At the r2SCAN level, Ba₄HoPt₃O₁₂ [C2/m, monoclinic] shows a formation energy per atom of -2.1 eV per atom. According to r2SCAN, ScHfFeCo [P4mm, tetragonal] has a formation energy per atom of -0.2 eV per atom. At the r2SCAN level, Mn₃SnGe₂ [P6/mmm, hexagonal] shows a formation energy per atom of -0.1 eV per atom. At the r2SCAN level, Hf₂BC [Cmcm, orthorhombic] shows a formation energy per atom of -0.9 eV per atom. According to r2SCAN, Hf₃CoAl₃Si₂ [P6̄2m, hexagonal] has a formation energy per atom of -0.6 eV per atom. At the r2SCAN level, TiRhSn [Cm, monoclinic] shows a formation energy per atom of -0.7 eV per atom. According to r2SCAN, Bi₂O(PO₄) [C2/c, monoclinic] has a formation energy per atom of -1.8 eV per atom. According to r2SCAN, Fr₂Al₂As₂O₇ [Imm2, orthorhombic] has a formation energy per atom of -2.3 eV per atom. At the r2SCAN+rVV10 level, SrIn₂P₂ [R3̄m, rhombohedral] shows a formation energy per atom of -0.8 eV per atom. According to r2SCAN+U+rVV10, Rb₃KVCl₆ [R3̄c, rhombohedral] has a formation energy per atom of -2.1 eV per atom. At the r2SCAN+rVV10 level, Rb₃Fe₂Se₄ [Pnma, orthorhombic] shows a formation energy per atom of -1.0 eV per atom. According to r2SCAN, Ag₅CuS₃ [C2/m, monoclinic] has a formation energy per atom of -0.1 eV per atom. According to r2SCAN, SrAg4In2Al [R-3m] has a formation energy per atom of -0.1 eV per atom. At the r2SCAN level, YOsH₅ [Cmcm, orthorhombic] shows a formation energy per atom of -0.5 eV per atom. According to r2SCAN, Ca2Au3ZnSn4 [P-4m2] has a formation energy per atom of -0.5 eV per atom. At the r2SCAN+rVV10 level, NaPaBrCl₄ [C2/m, monoclinic] shows a formation energy per atom of -2.1 eV per atom. According to r2SCAN, Hf2MoSn [P4/mmm] has a formation energy per atom of -0.3 eV per atom. According to r2SCAN, Fe₂Pt₅Ge [Pbam, orthorhombic] has a formation energy per atom of -0.3 eV per atom. At the r2SCAN+rVV10 level, InSnSbS [R3m, rhombohedral] shows a formation energy per atom of -0.3 eV per atom. According to r2SCAN+rVV10, K₂PuBr₆ [C2/m, monoclinic] has a formation energy per atom of -1.8 eV per atom. At the r2SCAN level, Co₃ZnB₂ [C2/m, monoclinic] shows a formation energy per atom of -0.2 eV per atom. At the r2SCAN+rVV10 level, Fr₂CuAmCl₆ [Fm3̄m, cubic] shows a formation energy per atom of -2.0 eV per atom. At the r2SCAN level, ScZrTi₂Sb₂ [I4mm, tetragonal] shows a formation energy per atom of -0.8 eV per atom. According to r2SCAN, Ba₄SrCa₄ [I4/mmm, tetragonal] has a formation energy per atom of 0.0 eV per atom.